Calculated properties

| Compound | Functional | Remark | Result |
|---|---|---|---|
| gas-phase protolysis Ti(N(CH3)2)3Cp + HI → Ti(N(CH3)2)3I + CpH | PBE0-D3(BJ)//ωB97X-D3(BJ) | the same calculation in ωB97M-V missed its lab check on transition metals' reaction enthalpies | enthalpy of reaction at 298 K -55.0 kJ mol⁻¹ |
| gas-phase ligand-exchange reaction NbBr5 + SiCl4 → NbBr4Cl + SiBrCl3 | CCSD(T)//ωB97X-D3(BJ) | not checked against measurements | enthalpy of reaction at 298 K 8.7 kJ mol⁻¹ |
| HfF4 + (CH3)3CNH2 → Hf((CH3)3CNH)F3 + HF (protonolysis, gas phase) | ωB97M-V//ωB97X-D3(BJ) | this method missed its lab check on transition metals' reaction enthalpies | enthalpy of reaction at 298 K 96.3 kJ mol⁻¹; reaction Gibbs energy ΔrG at 100 °C and 1 bar 103.1 kJ mol⁻¹; reaction Gibbs energy ΔrG at 200 °C and 1 bar 105.6 kJ mol⁻¹; reaction Gibbs energy ΔrG at 300 °C and 1 bar 108.0 kJ mol⁻¹; reaction Gibbs energy ΔrG at 400 °C and 1 bar 110.5 kJ mol⁻¹ |
| gas-phase ligand-exchange reaction SiHCl(CH3)2 + BH3 → SiH2ClCH3 + BH2CH3 | r2SCAN-D4//ωB97X-D3(BJ) | not checked against measurements | enthalpy of reaction at 298 K -6.0 kJ mol⁻¹ |
| gas-phase protolysis Ti(CH3)2Cp2 + HCl → Ti(CH3)2CpCl + CpH | PW6B95-D3(BJ)//ωB97X-D3(BJ) | the same calculation in ωB97M-V missed its lab check on transition metals' reaction enthalpies | enthalpy of reaction at 298 K -12.1 kJ mol⁻¹ |
| gas-phase proton-transfer reaction Al(CH3)2Cl + PH3 → Al(CH3)(PH2)Cl + CH4 | r2SCAN-D4//ωB97X-D3(BJ) | - | enthalpy of reaction at 298 K -48.1 kJ mol⁻¹ |
| silylation channel of the gas-phase CuI + SiH2Cl2 reaction leading to Cu(SiHCl2) + HI | r2SCAN-D4//ωB97X-D3(BJ) | not checked against measurements | enthalpy of reaction at 298 K 86.3 kJ mol⁻¹ |
| Ga(CH3)3 + NH2 → Ga(CH2)(CH3)2 + NH3 (abstraction, gas phase) | ωB97M-V//ωB97X-D3(BJ) | - | enthalpy of reaction at 298 K -32.0 kJ mol⁻¹; reaction Gibbs energy ΔrG at 100 °C and 1 bar -34.1 kJ mol⁻¹; reaction Gibbs energy ΔrG at 200 °C and 1 bar -35.1 kJ mol⁻¹; reaction Gibbs energy ΔrG at 300 °C and 1 bar -36.2 kJ mol⁻¹; reaction Gibbs energy ΔrG at 400 °C and 1 bar -37.4 kJ mol⁻¹ |
| the gas-phase ligand exchange HfI4 + BCl3 → HfClI3 + BCl2I | CCSD(T)//ωB97X-D3(BJ) | not checked against measurements | enthalpy of reaction at 298 K 13.6 kJ mol⁻¹ |
| oxidative addition reaction Ru(CH2CHCH2)2 + NH3 → RuH(CH2CHCH2)2(NH2) in the gas phase | ωB97M-V//ωB97X-D3(BJ) | this method missed its lab check on transition metals' reaction enthalpies | enthalpy of reaction at 298 K -35.9 kJ mol⁻¹; reaction Gibbs energy ΔrG at 100 °C and 1 bar 23.5 kJ mol⁻¹; reaction Gibbs energy ΔrG at 200 °C and 1 bar 39.4 kJ mol⁻¹; reaction Gibbs energy ΔrG at 300 °C and 1 bar 55.1 kJ mol⁻¹; reaction Gibbs energy ΔrG at 400 °C and 1 bar 70.6 kJ mol⁻¹ |
| the gas-phase ligand exchange SnCl2 + SiH3N(CH3)2 → Sn(N(CH3)2)Cl + SiH3Cl | ωB97M-V//ωB97X-D3(BJ) | not checked against measurements | enthalpy of reaction at 298 K 33.0 kJ mol⁻¹; reaction Gibbs energy ΔrG at 100 °C and 1 bar 39.2 kJ mol⁻¹; reaction Gibbs energy ΔrG at 200 °C and 1 bar 40.9 kJ mol⁻¹; reaction Gibbs energy ΔrG at 300 °C and 1 bar 42.6 kJ mol⁻¹; reaction Gibbs energy ΔrG at 400 °C and 1 bar 44.3 kJ mol⁻¹ |
| gas-phase addition of SiH4 to RuOF4 to form RuH(SiH3O)F4 | PW6B95-D3(BJ)//ωB97X-D3(BJ) | not checked against measurements; spin-contaminated; a species has a lower, rearranged form | enthalpy of reaction at 298 K 19.9 kJ mol⁻¹ |